{"compound": "trigonal Fe2Si3", "space_group": "#164", "method": "r2SCAN meta-GGA", "mean Bader charge (Fe) [e]": -0.63, "mean Bader charge (Si) [e]": 0.42}
{"compound": "tetragonal Ag5Zn4Al", "space_group": "#123", "method": "r2SCAN meta-GGA", "mean Bader charge (Ag) [e]": -0.48, "mean Bader charge (Zn) [e]": 0.30, "mean Bader charge (Al) [e]": 1.19}
{"compound": "SrAg2GeSe2S2", "space_group": "C2", "method": "r2SCAN meta-GGA", "mean Bader charge (Ag) [e]": 0.35, "mean Bader charge (Sr) [e]": 1.59, "mean Bader charge (Ge) [e]": 1.23, "mean Bader charge (Se) [e]": -0.81, "mean Bader charge (S) [e]": -0.94}
{"compound": "orthorhombic Sc3Pt5", "space_group": "#65", "method": "r2SCAN meta-GGA", "mean Bader charge (Sc) [e]": 1.69, "mean Bader charge (Pt) [e]": -1.01}
{"compound": "orthorhombic Bi3InSe6", "space_group": "#36", "method": "r2SCAN+rVV10", "mean Bader charge (Bi) [e]": 1.20, "mean Bader charge (In) [e]": 1.12, "mean Bader charge (Se) [e]": -0.79}
{"compound": "triclinic RhTi5S10", "space_group": "#2", "method": "r2SCAN meta-GGA", "mean Bader charge (Rh) [e]": 0.52, "mean Bader charge (Ti) [e]": 1.79, "mean Bader charge (S) [e]": -0.95}
{"compound": "monoclinic C5H6BrClN4", "space_group": "#15", "method": "r2SCAN+rVV10", "mean Bader charge (C) [e]": 0.78, "mean Bader charge (H) [e]": 0.26, "mean Bader charge (N) [e]": -1.30, "mean Bader charge (Br) [e]": -0.03, "mean Bader charge (Cl) [e]": -0.23}
{"compound": "triclinic C15H12N2O4", "space_group": "#2", "method": "r2SCAN+rVV10", "mean Bader charge (C) [e]": 0.20, "mean Bader charge (H) [e]": 0.11, "mean Bader charge (O) [e]": -0.85, "mean Bader charge (N) [e]": -0.45}